Ir(CH<sub>2</sub>CHCH) on Al/Ir-terminated IrAl(110) was studied in rev-vdW-DF2, where its nearest surface Al distance from adsorbate Ir equals 2.38 Å, its minimum Ir(ads)-Ir(surf) bond distance equals 2.61 Å, its nearest surface Ir distance from adsorbate C equals 2.06 Å, its maximum Ir-C bond length within the adsorbate equals 2.18 Å, its maximum C-H bond length within the adsorbate equals 1.10 Å and its maximum C–C bond distance in the adsorbate equals 1.44 Å.